Calculated properties

| Compound | Symmetry | Case | Method | Formation energy per atom [eV atom⁻¹] | measured |
|---|---|---|---|---|---|
| V2C | P-3m1, #164 | - | DFT-PBEsol | -0.53 | V2C (phase not stated): formation enthalpy = -147.28 kJ/mol (298 K) |
| ErAgPb | P-62m, #189 | - | DFT-r2SCAN | -0.45 | - |
| BaPd3Cu2 | P6/mmm, #191 | - | r2SCAN+rVV10 | -0.37 | - |
| HfZr3O8 | P1, #1 | - | DFT-r2SCAN | -3.74 | - |
| Ti3SnN | Cmcm, #63 | - | DFT-r2SCAN | -1.08 | - |
| Mg2Pd5Bi | Pbam | - | DFT-r2SCAN | -0.53 | - |
| C22F14 | C2/m, #12 | - | r2SCAN+rVV10 | -0.58 | - |
| Hf16Al24C33 | P3m1, #156 | ISPIN = 1 | DFT-r2SCAN | -0.52 | - |
| pyrochlore Tb2Ti2O7 | - | - | DFT-HSE06 | -3.49 | - |
| Rb2Se2 | P-62m, #189 | - | DFT-r2SCAN | -1.11 | - |
| K5BaTaP4 | Cc, #9 | - | DFT-HSE06 | -0.69 | - |
| MgCdZn2O4 | I-42m, #121 | - | DFT-HSE06 | -1.68 | - |
| Sc2SbS | R-3m, #166 | - | r2SCAN+rVV10 | -1.58 | - |
| LuMnO3 | Pnma | - | r2SCAN+U | -3.00 | - |
| Na6Pb3P4S16 | R3m, #160 | - | DFT-r2SCAN | -0.84 | - |
| HoFeAl | Amm2 | - | DFT-r2SCAN | -0.30 | - |
| V3Sb4 | C2/m, #12 | - | DFT-PBEsol | -0.13 | - |
| RuPt8 | I4/mmm | - | DFT-r2SCAN | -0.01 | - |
| BaLa2PtO5 | P4/mbm, #127 | - | DFT-r2SCAN | -2.90 | - |
| Ni47Ge16P | I4/mmm, #139 | - | DFT-r2SCAN | -0.23 | - |
| Zr3CuO | Cmcm, #63 | - | DFT-r2SCAN | -1.28 | - |
| Ga8SbAs7 | F-43m | - | DFT-HSE06 | -0.41 | - |
| Sb2AsSe2 | C2/m, #12 | - | r2SCAN+rVV10 | -0.05 | - |
| Th2BiP | R-3m, #166 | - | DFT-r2SCAN | -1.28 | - |
| LiLaNi | Cmcm, #63 | - | DFT-r2SCAN | -0.16 | - |
| RbBi5Nb4O18 | Cm | - | r2SCAN+rVV10 | -2.25 | - |
| PaPt3 | P63/mmc, #194 | - | DFT-r2SCAN | -1.09 | - |
| CdGaSbTe | Pmn21 | - | DFT-r2SCAN | -0.37 | - |
| La16SnSi23O72 | Cm, #8 | - | DFT-r2SCAN | -3.30 | - |
| TiFeP | P-62m, #189 | - | DFT-r2SCAN | -1.00 | - |
| Sr2HfS4 | Pbam, #55 | - | HSEsol | -2.12 | - |
| AuCu3-type LaPd3 | - | - | DFT-r2SCAN | -0.82 | - |